Q: What does r2SCAN+rVV10 shifted to the HSE06 gap give for RbPbPmCl6 in P-31c (remark: 4f levels left out)?
A: The direct absorption onset at α = 1 μm⁻¹ is 5.70 eV, the theoretical absorption onset relative to the band gap is 0.04 eV, the direct absorption onset at α = 10 μm⁻¹ is 5.70 eV, the direct-transition absorption coefficient α(589 nm) is 0.00 per μm and the maximum theoretical PV efficiency for a 0.5-micrometer-thick absorber (direct absorption only) is 0.0 %.

Task: estimate the r2SCAN+rVV10 shifted to the HSE06 gap result for B3N3Cl6 in R3.
Answer: direct absorption onset at α = 1 μm⁻¹ 5.31 eV, theoretical absorption onset relative to the band gap 1.18 eV, direct absorption onset at α = 10 μm⁻¹ 6.34 eV, direct-transition absorption coefficient α(589 nm) 0.00 per μm and maximum theoretical PV efficiency for a 0.5-micrometer-thick absorber (direct absorption only) 0.0 %

Task: estimate the r2SCAN+U+rVV10 shifted to the HSE06 gap result for KBiVCl6 in P-31c.
Answer: direct absorption onset at α = 1 μm⁻¹ 3.31 eV, theoretical absorption onset relative to the band gap 0.16 eV, direct absorption onset at α = 10 μm⁻¹ 3.72 eV, direct-transition absorption coefficient α(589 nm) 0.00 per μm and maximum theoretical PV efficiency for a 0.5-micrometer-thick absorber (direct absorption only) 1.9 %

Task: estimate the r2SCAN+rVV10 shifted to the HSE06 gap result for C7H9ClN4O in P-1.
Answer: direct absorption onset at α = 1 μm⁻¹ 4.27 eV, theoretical absorption onset relative to the band gap 0.08 eV, direct absorption onset at α = 10 μm⁻¹ 4.34 eV, direct-transition absorption coefficient α(589 nm) 0.00 per μm and maximum theoretical PV efficiency for a 0.5-micrometer-thick absorber (direct absorption only) 0.0 %

Task: estimate the r2SCAN+rVV10 shifted to the HSE06 gap result for C9H7NO2 in P21.
Answer: direct absorption onset at α = 1 μm⁻¹ 3.67 eV, theoretical absorption onset relative to the band gap 0.00 eV, direct absorption onset at α = 10 μm⁻¹ 4.31 eV, direct-transition absorption coefficient α(589 nm) 0.00 per μm and maximum theoretical PV efficiency for a 0.5-micrometer-thick absorber (direct absorption only) 0.6 %

Task: estimate the r2SCAN+rVV10 shifted to the HSE06 gap result for CsBaCuBr4 in P21/m.
Answer: direct absorption onset at α = 1 μm⁻¹ 4.42 eV, theoretical absorption onset relative to the band gap 0.32 eV, direct absorption onset at α = 10 μm⁻¹ 5.12 eV, direct-transition absorption coefficient α(589 nm) 0.00 per μm and maximum theoretical PV efficiency for a 0.5-micrometer-thick absorber (direct absorption only) 0.0 %

Q: What does r2SCAN+rVV10 shifted to the HSE06 gap give for CsGdBeS3 in Cmcm?
A: The direct absorption onset at α = 1 μm⁻¹ is 3.63 eV, the theoretical absorption onset relative to the band gap is 0.12 eV, the direct absorption onset at α = 10 μm⁻¹ is 4.04 eV, the direct-transition absorption coefficient α(589 nm) is 0.00 per μm and the maximum theoretical PV efficiency for a 0.5-micrometer-thick absorber (direct absorption only) is 0.7 %.

Task: estimate the r2SCAN+rVV10 shifted to the HSE06 gap result for C8H4O8Pb2 in P-1.
Answer: direct absorption onset at α = 1 μm⁻¹ 5.07 eV, theoretical absorption onset relative to the band gap 0.09 eV, direct absorption onset at α = 10 μm⁻¹ 5.29 eV, direct-transition absorption coefficient α(589 nm) 0.00 per μm and maximum theoretical PV efficiency for a 0.5-micrometer-thick absorber (direct absorption only) 0.0 %

Task: estimate the r2SCAN shifted to the HSE06 gap result for Ag2UW2O10 in Pnma.
Answer: direct absorption onset at α = 1 μm⁻¹ 2.81 eV, theoretical absorption onset relative to the band gap 0.09 eV, direct absorption onset at α = 10 μm⁻¹ 3.60 eV, direct-transition absorption coefficient α(589 nm) 0.00 per μm and maximum theoretical PV efficiency for a 0.5-micrometer-thick absorber (direct absorption only) 6.5 %

Task: estimate the r2SCAN+rVV10 shifted to the HSE06 gap result for RbAuCl2 in P63/mmc.
Answer: direct absorption onset at α = 1 μm⁻¹ 5.54 eV, theoretical absorption onset relative to the band gap 0.55 eV, direct absorption onset at α = 10 μm⁻¹ 6.00 eV, direct-transition absorption coefficient α(589 nm) 0.00 per μm and maximum theoretical PV efficiency for a 0.5-micrometer-thick absorber (direct absorption only) 0.0 %

Task: estimate the r2SCAN shifted to the HSE06 gap result for yttrium selenate in R-3c.
Answer: direct absorption onset at α = 1 μm⁻¹ 6.78 eV, theoretical absorption onset relative to the band gap 0.39 eV, direct absorption onset at α = 10 μm⁻¹ 7.44 eV, direct-transition absorption coefficient α(589 nm) 0.00 per μm and maximum theoretical PV efficiency for a 0.5-micrometer-thick absorber (direct absorption only) 0.0 %

Q: What does r2SCAN+rVV10 shifted to the HSE06 gap give for C4H4KN3O5 in P21/c?
A: The direct absorption onset at α = 1 μm⁻¹ is 5.46 eV, the theoretical absorption onset relative to the band gap is 0.29 eV, the direct absorption onset at α = 10 μm⁻¹ is 5.59 eV, the direct-transition absorption coefficient α(589 nm) is 0.00 per μm and the maximum theoretical PV efficiency for a 0.5-micrometer-thick absorber (direct absorption only) is 0.0 %.